First-principles data

Q: What does B3LYP-D4/C-PCM give for the first intermediate in HCl-induced Ga–P bond rupture in water for a GaCl2(H2O)–PH2 cluster representing GaP (3 further explicit waters, etchant at 1 mol/L, its parts already together, a path on which the metal first binds the new group; at this point: with the bond whole and no new group other than water on the metal)?
A: The Ga-P bond distance (bond to the leaving group) is 2.388 angstrom.

Q: What does B3LYP-D4/C-PCM give for the first transition state in the aqueous cleavage of the Ga-P bond of Ga(OH)2(H2O)-PH2 (a cluster model of GaP) by acid hydrolysis with H3O⁺ (4 further explicit waters, etchant at 1 mol/L, hydrolysis; at this point: H transfer)?
A: The Ga-P bond distance (bond to the leaving group) is 2.353 angstrom and the magnitude of the unstable-mode frequency is 1110 cm⁻¹.

Task: estimate the B3LYP-D4/C-PCM result for the intermediate in the aqueous cleavage of the Ga-P bond of Ga(OH)2(H2O)-PH2 (a cluster model of GaP) by water (3 further explicit waters, in pure water, hydrolysis; at this point: with the bond whole and no new group other than water on the metal).
Answer: Ga-P bond distance (bond to the leaving group) 2.804 angstrom

Task: estimate the B3LYP-D4/C-PCM result for the second transition state in the aqueous cleavage of the Ga-P bond of Ga(OH)2(H2O)-PH2 (a cluster model of GaP) by acid hydrolysis with H3O⁺ (no further explicit waters, etchant at 1 mol/L, hydrolysis; at this point: Ga-P breaks).
Answer: Ga-P bond distance (bond to the leaving group) 3.566 angstrom and magnitude of the unstable-mode frequency 79 cm⁻¹

Q: What does B3LYP-D4/C-PCM give for the first intermediate in the aqueous cleavage of the Ga-P bond of GaCl2(H2O)-PH2 (a cluster model of GaP) by HBr (3 further explicit waters, etchant at 1 mol/L, its parts already together, a path on which the metal first binds the new group; at this point: with the bond whole and no new group other than water on the metal)?
A: The Ga-P bond distance (bond to the leaving group) is 2.389 angstrom.

Q: What does B3LYP-D4/C-PCM give for the second transition state in the aqueous cleavage of the Ga-P bond of Ga(OH)2(H2O)-PH2 (a cluster model of GaP) by water (3 further explicit waters, in pure water, hydrolysis; at this point: Ga-P breaks)?
A: The Ga-P bond distance (bond to the leaving group) is 2.914 angstrom and the magnitude of the unstable-mode frequency is 82 cm⁻¹.

Q: What does B3LYP-D4/C-PCM give for the fourth transition state in the aqueous oxidation of the Ga-P bond of Ga(OH)2(H2O)-PH2 (a cluster model of GaP) by H2O2 with H3O⁺ (3 further explicit waters, etchant at 1 mol/L, its parts already together, multistep oxidation; at this point: 2 H transfers)?
A: The Ga-P bond distance (bond to the leaving group) is 2.377 angstrom and the magnitude of the unstable-mode frequency is 382 cm⁻¹.

Q: What does B3LYP-D4/C-PCM give for the first intermediate in the aqueous cleavage of the Ga-P bond of Ga(OH)2(H2O)-PH2 (a cluster model of GaP) by acetic acid (3 further explicit waters, etchant at 1 mol/L, a path on which the metal first binds the new group; at this point: with the bond whole and a new group other than water on the metal)?
A: The Ga-P bond distance (bond to the leaving group) is 2.326 angstrom.

Q: What does B3LYP-D4/C-PCM give for the first transition state for Ga–P bond cleavage in Ga(OH)2(H2O)-PH2 (GaP cluster model) by HF in water (6 further explicit waters, etchant at 1 mol/L, a path on which the metal first binds the new group; at this point: Ga-F forms)?
A: The Ga-P bond distance (bond to the leaving group) is 2.327 angstrom, the magnitude of the unstable-mode frequency is 80 cm⁻¹, the forming Ga–F bond distance is 2.456 angstrom and the ∠(forming bond, bond to LG) is 80 degrees.

Q: What does B3LYP-D4/C-PCM give for the second transition state for Ga–P bond breaking in GaP etching by liquid water (cluster model GaCl2(H2O)-PH2) (3 further explicit waters, in pure water, hydrolysis; at this point: Ga-P breaks)?
A: The Ga-P bond distance (bond to the leaving group) is 3.022 angstrom and the magnitude of the unstable-mode frequency is 71 cm⁻¹.

Task: estimate the B3LYP-D4/C-PCM result for the first transition structure for hydrolytic scission of the Ga-P bond of Ga(OH)2(H2O)-PH2, a molecular model of GaP, in water (no further explicit waters, etchant at 1 mol/L, hydrolysis; at this point: 2 H transfers).
Answer: Ga-P bond distance (bond to the leaving group) 2.381 angstrom and magnitude of the unstable-mode frequency 1260 cm⁻¹

Q: What does B3LYP-D4/C-PCM give for the second intermediate in Ga–P bond cleavage of Ga(OH)2(H2O)-PH2 (GaP cluster model) by HF in water (6 further explicit waters, etchant at 1 mol/L, a path on which the metal first binds the new group; at this point: with the bond whole and a new group other than water on the metal)?
A: The Ga-P bond distance (bond to the leaving group) is 2.695 angstrom, the length of the new Ga-F bond is 1.883 angstrom and the angle θ between the newly formed bond and the bond to the leaving group (LG) is 82 degrees.